DFT (r2SCAN) gives Al2RuGa3 (R-3m) a volume of 15.4 Å³ per atom.
DFT (LDA) predicts that Li$_3$PS$_4$ (#121) has a volume of 18.5 Å³ per atom.